Crystal	System	Functional	Remark	Result
the reaction IrCl(CO)3* → Ir(CO)3* + Cl* on Al/Ir-terminated IrAl(110) precovered with 15.6 Ir per nm²	1.02 nm² cell	harmonic transition-state theory on r2SCAN+rVV10//rev-vdW-DF2	the same calculation in rev-vdW-DF2 missed its lab check on clean surfaces' barriers; it may split as it lands; may be too fast, as any rise to the separated fragments isn't counted	log10 of the forward rate constant in s⁻¹ at 200 °C 11.1; log10 of the forward rate constant in s⁻¹ at 300 °C 11.4; log10 of the forward rate constant in s⁻¹ at 400 °C 11.6
N2O* dissociation to N2* + O* on C6H6/Mo(110) with 1.7 C6H6 species/nm²	periodic surface cell of 1.75 square nanometres	harmonic transition-state theory on rev-vdW-DF2	this method missed its lab check on clean surfaces' barriers; an adsorbed state may be short-lived; it may split as it lands	log10 of the forward rate constant in s⁻¹ at 200 °C 12.9; log10 of the forward rate constant in s⁻¹ at 300 °C 13.0; log10 of the forward rate constant in s⁻¹ at 400 °C 13.0
dissociation of adsorbed Si3H8 into SiH3SiHSiH3* and H* on Si-terminated MoSi2(112) (tetragonal phase) bearing 4.0 N(CH3)2 per nm²	periodic surface cell of 1.24 square nanometres	harmonic transition-state theory on RPBE//rev-vdW-DF2	the reactant is unbound in this method, so this means little	log10 of the forward rate constant in s⁻¹ at 200 °C -12.4; log10 of the forward rate constant in s⁻¹ at 300 °C -8.2; log10 of the forward rate constant in s⁻¹ at 400 °C -5.3
reaction CH2C(O)O* + O* → CHC(O)O* + OH* on the Pt(111) surface	-	harmonic transition-state theory on r2SCAN+rVV10//rev-vdW-DF2	the same calculation in rev-vdW-DF2 missed its lab check on barriers	lg(kf/s⁻¹) at 200 °C, site-normalised, unit coverages -2.3; lg(kf/s⁻¹) at 300 °C, site-normalised, unit coverages 0.5; lg(kf/s⁻¹) at 400 °C, site-normalised, unit coverages 2.4; common logarithm of the rate constant of the back reaction in s⁻¹ per site, at 300 °C and unit coverages 1.3
surface dissociation step CH3C(CH3)C(CH3)CH3* + * → CH3C(CH2)C(CH3)CH3* + H* on Al/Ru-terminated RuAl(110)	-	harmonic transition-state theory on rev-vdW-DF2	this method missed its lab check on barriers	log10 of the forward rate constant in s⁻¹ at 200 °C 9.1; log10 of the forward rate constant in s⁻¹ at 300 °C 9.7; log10 of the forward rate constant in s⁻¹ at 400 °C 10.1; common logarithm of the rate constant of the back reaction in s⁻¹ per site, at 300 °C and unit coverages 3.6; log10 of the reaction probability per gas-surface collision at 300 °C 0.0
reaction CH2CHCH* + O* → CHCHCH* + OH* on the Rh(100) surface	-	harmonic transition-state theory on RPBE//rev-vdW-DF2	a lower path, on which other bonds change too, may exist	lg(kf/s⁻¹) at 200 °C, site-normalised, unit coverages -0.3; lg(kf/s⁻¹) at 300 °C, site-normalised, unit coverages 2.0; lg(kf/s⁻¹) at 400 °C, site-normalised, unit coverages 3.6; common logarithm of the rate constant of the back reaction in s⁻¹ per site, at 300 °C and unit coverages -0.8
Si2Cl6(a) → SiCl2SiCl3(a) + Cl(a) on Si-terminated NiSi2(111) predosed to a coverage of 15.6 Ni atoms/nm²	periodic surface cell of 1.15 square nanometres	harmonic transition-state theory on rev-vdW-DF2	this method missed its lab check on clean surfaces' barriers; the saddle is mainly another motion than the bond's breaking; may be too fast, as any rise to the separated fragments isn't counted	log10 of the forward rate constant in s⁻¹ at 200 °C 10.9; log10 of the forward rate constant in s⁻¹ at 300 °C 11.1; log10 of the forward rate constant in s⁻¹ at 400 °C 11.3; log10 of the reaction probability per gas-surface collision at 300 °C 0.0
reaction Hf(HN(CH3)2)(N(CH3)2)3N* → Hf(N(CH3)2)3N* + HN(CH3)2* on Hf/N-terminated HfN(100)	-	harmonic transition-state theory on RPBE//rev-vdW-DF2	only an estimate, as no saddle converged	log10 of the forward rate constant in s⁻¹ at 200 °C 13.0; log10 of the forward rate constant in s⁻¹ at 300 °C 13.1; log10 of the forward rate constant in s⁻¹ at 400 °C 13.1; common logarithm of the rate constant of the back reaction in s⁻¹ per site, at 300 °C and unit coverages 3.8
the reaction RuF5* → RuF4* + F* on Ru(0001) precovered with 13.8 Al per nm²	1.02 nm² cell	harmonic transition-state theory on optB88-vdW//rev-vdW-DF2	the same calculation in rev-vdW-DF2 missed its lab check on clean surfaces' barriers; an adsorbed state may be short-lived; it may split as it lands; may be too fast, as any rise to the separated fragments isn't counted; further bonds break past the saddle	log10 of the forward rate constant in s⁻¹ at 200 °C 12.8; log10 of the forward rate constant in s⁻¹ at 300 °C 12.9; log10 of the forward rate constant in s⁻¹ at 400 °C 13.0
reaction Ni(iPr-amd)2* → Ni(iPr-amd)* + iPr-amd* on Al/Ni-terminated NiAl(110) precovered with 8.5 H per nm²	1.64 nm² cell, iPr-amd: N,N'-diisopropylacetamidinate	harmonic transition-state theory on optB88-vdW//rev-vdW-DF2	the same calculation in rev-vdW-DF2 missed its lab check on clean surfaces' barriers; the barrier may be far too high, as the path may not begin at the reactant's lowest pose; the surface itself rearranges; DFT didn't follow the whole path; may be too fast, as any rise to the separated fragments isn't counted	log10 of the forward rate constant in s⁻¹ at 200 °C 6.7; log10 of the forward rate constant in s⁻¹ at 300 °C 7.7; log10 of the forward rate constant in s⁻¹ at 400 °C 8.4
the reaction Co(iPr-dad)2* → Co(iPr-dad)* + iPr-dad* on Si-terminated CoSi2(111) precovered with 2.0 N(CH3)2 per nm²	1.49 nm² cell, iPr-dad: 1,4-diisopropyl-1,4-diazabutadiene	harmonic transition-state theory on rev-vdW-DF2	this method missed its lab check on clean surfaces' barriers; the barrier may be too high, as the path starts above the reactants' lowest state; DFT didn't follow the whole path; may be too fast, as any rise to the separated fragments isn't counted	log10 of the forward rate constant in s⁻¹ at 200 °C -8.6; log10 of the forward rate constant in s⁻¹ at 300 °C -5.5; log10 of the forward rate constant in s⁻¹ at 400 °C -3.3; decadic logarithm of the reactive sticking coefficient at 300 °C in the absence of blocking by the layer -16.2
CO loss from adsorbed Ir(hfac)(CO)2, Ir(hfac)(CO)2* → Ir(hfac)(CO)* + CO*, on Ir(211) at an Si precoverage of 2.2 nm⁻²	1.82 nm² cell, hfac: hexafluoroacetylacetonate	harmonic transition-state theory on rev-vdW-DF2	this method missed its lab check on clean surfaces' barriers; may be too fast, as any rise to the separated fragments isn't counted	log10 of the forward rate constant in s⁻¹ at 200 °C 12.9; log10 of the forward rate constant in s⁻¹ at 300 °C 13.0; log10 of the forward rate constant in s⁻¹ at 400 °C 13.1; log10 of the reaction probability per gas-surface collision at 300 °C 0.0
the reaction SiH3N(CH3)2* → SiH2N(CH3)2* + H* on Co/Si-terminated CoSi(100) precovered with 0.6 iPr-dad per nm²	1.56 nm² cell, iPr-dad: 1,4-diisopropyl-1,4-diazabutadiene	harmonic transition-state theory on RPBE//rev-vdW-DF2	it may split as it lands; may be too fast, as any rise to the separated fragments isn't counted	log10 of the forward rate constant in s⁻¹ at 200 °C 13.0; log10 of the forward rate constant in s⁻¹ at 300 °C 13.1; log10 of the forward rate constant in s⁻¹ at 400 °C 13.1
reaction Pt(CH2CHCH2)2* → Pt(CH2CHCH2)* + CH2CHCH2* on Si-terminated PtSi(011) (axes b < a < c) precovered with 5.7 Cl per nm²	periodic surface cell of 1.58 square nanometres	harmonic transition-state theory on r2SCAN+rVV10//rev-vdW-DF2	the same calculation in rev-vdW-DF2 missed its lab check on clean surfaces' barriers; the saddle is mainly another motion than the bond's breaking; may be too fast, as any rise to the separated fragments isn't counted	log10 of the forward rate constant in s⁻¹ at 200 °C 8.0; log10 of the forward rate constant in s⁻¹ at 300 °C 8.9; log10 of the forward rate constant in s⁻¹ at 400 °C 9.6; decadic logarithm of the reactive sticking coefficient at 300 °C in the absence of blocking by the layer -3.3
reaction Ti(CH3CH(CH3)O)3(CH3C(CH3)O)* → Ti(CH3CH(CH3)O)3* + CH3C(CH3)O* on Si/Ti-terminated Ti5Si3(0001)	-	harmonic transition-state theory on RPBE//rev-vdW-DF2	the program warned about an electronic state	log10 of the forward rate constant in s⁻¹ at 200 °C 13.0; log10 of the forward rate constant in s⁻¹ at 300 °C 13.1; log10 of the forward rate constant in s⁻¹ at 400 °C 13.1; common logarithm of the rate constant of the back reaction in s⁻¹ per site, at 300 °C and unit coverages -4.1
reaction SiH4* → SiH3* + H* on Si-terminated IrSi(011) (axes b < a < c) precovered with 2.5 CH2CHCH2 per nm²	periodic surface cell of 1.57 square nanometres	harmonic transition-state theory on RPBE//rev-vdW-DF2	the reactant is unbound in this method, so this means little	log10 of the forward rate constant in s⁻¹ at 200 °C 4.6; log10 of the forward rate constant in s⁻¹ at 300 °C 5.6; log10 of the forward rate constant in s⁻¹ at 400 °C 6.4
dissociation of AlCl3* into AlCl2* and Cl* on the Al-terminated Al3Ta(110) surface precovered with 17.2 Al atoms/nm²	periodic surface cell of 1.4 square nanometres	harmonic transition-state theory on RPBE//rev-vdW-DF2	the saddle has no imaginary mode on a rigid slab; may be too fast, as any rise to the separated fragments isn't counted	log10 of the forward rate constant in s⁻¹ at 200 °C 10.0; log10 of the forward rate constant in s⁻¹ at 300 °C 10.5; log10 of the forward rate constant in s⁻¹ at 400 °C 10.8; log10 of the reaction probability per gas-surface collision at 300 °C -2.2
the reaction CH2CCHNH2* → CH2CCHNH* + H* on Al/Cu-terminated θ-CuAl2(101)	-	harmonic transition-state theory on RPBE//rev-vdW-DF2	-	log10 of the forward rate constant in s⁻¹ at 200 °C 6.1; log10 of the forward rate constant in s⁻¹ at 300 °C 7.3; log10 of the forward rate constant in s⁻¹ at 400 °C 8.2; common logarithm of the rate constant of the back reaction in s⁻¹ per site, at 300 °C and unit coverages 2.4; log10 of the reaction probability per gas-surface collision at 300 °C -2.4
decomposition of NH2* to NH* and H* on the Sc/Si-terminated (010) surface of ScSi indexed with c < a < b	-	harmonic transition-state theory on r2SCAN+rVV10//rev-vdW-DF2	the same calculation in rev-vdW-DF2 missed its lab check on barriers	log10 of the forward rate constant in s⁻¹ at 200 °C -6.8; log10 of the forward rate constant in s⁻¹ at 300 °C -3.2; log10 of the forward rate constant in s⁻¹ at 400 °C -0.7; common logarithm of the rate constant of the back reaction in s⁻¹ per site, at 300 °C and unit coverages 1.2
breakup of surface-bound SiBrN(CH3)2 into surface-bound SiN(CH3)2 and Br fragments on (021)-oriented, Si-terminated C49 TiSi2 (crystal axes chosen so that a < c < b)	-	harmonic transition-state theory on r2SCAN+rVV10//rev-vdW-DF2	the same calculation in rev-vdW-DF2 missed its lab check on barriers	log10 of the forward rate constant in s⁻¹ at 200 °C 7.9; log10 of the forward rate constant in s⁻¹ at 300 °C 9.0; log10 of the forward rate constant in s⁻¹ at 400 °C 9.7; common logarithm of the rate constant of the back reaction in s⁻¹ per site, at 300 °C and unit coverages 2.1
the reaction Si2H6* → 2 SiH3* on Ni/Si-terminated NiSi(111) precovered with 1.7 CH2CHCH2 per nm²	1.16 nm² cell	harmonic transition-state theory on RPBE//rev-vdW-DF2	an adsorbed state may be short-lived; it may split as it lands; the saddle has no imaginary mode on a rigid slab; the surface itself rearranges; an earlier saddle may be higher; the reactant is unbound in this method, so this means little	log10 of the forward rate constant in s⁻¹ at 200 °C 6.2; log10 of the forward rate constant in s⁻¹ at 300 °C 6.9; log10 of the forward rate constant in s⁻¹ at 400 °C 7.5
reaction CHCHC* → CHC* + CH* on Ni-terminated δ-Ni2Si(100) (axes b < a < c) precovered with 15.3 Si per nm²	periodic surface cell of 1.05 square nanometres	harmonic transition-state theory on r2SCAN+rVV10//rev-vdW-DF2	the same calculation in rev-vdW-DF2 missed its lab check on clean surfaces' barriers; the surface itself rearranges	log10 of the forward rate constant in s⁻¹ at 200 °C -9.8; log10 of the forward rate constant in s⁻¹ at 300 °C -5.8; log10 of the forward rate constant in s⁻¹ at 400 °C -2.9; common logarithm of the rate constant of the back reaction in s⁻¹ per site, at 300 °C and unit coverages -7.3
reaction ScCp3* → Sc(cyclo[CCHCHCHCH])Cp2* + H* on Al/Sc-terminated Al3Sc(111) precovered with 6.9 H per nm²	periodic surface cell of 2.03 square nanometres	harmonic transition-state theory on optB88-vdW//rev-vdW-DF2	the same calculation in rev-vdW-DF2 missed its lab check on clean surfaces' barriers; the surface itself rearranges; the search may have missed a lower arrangement of the layer; only an estimate, as no saddle converged; may be too fast, as any rise to the separated fragments isn't counted	log10 of the forward rate constant in s⁻¹ at 200 °C 7.8; log10 of the forward rate constant in s⁻¹ at 300 °C 8.6; log10 of the forward rate constant in s⁻¹ at 400 °C 9.2
reaction Ni(cyclo[C(CHCH3)CHCHCHCH])(EtCp)* → Ni(EtCp)* + cyclo[C(CHCH3)CHCHCHCH]* on Al-terminated Ni2Al3(10-11)	-	harmonic transition-state theory on optB88-vdW//rev-vdW-DF2	the same calculation in rev-vdW-DF2 missed its lab check on barriers	log10 of the forward rate constant in s⁻¹ at 200 °C 9.4; log10 of the forward rate constant in s⁻¹ at 300 °C 10.0; log10 of the forward rate constant in s⁻¹ at 400 °C 10.4; common logarithm of the rate constant of the back reaction in s⁻¹ per site, at 300 °C and unit coverages 3.2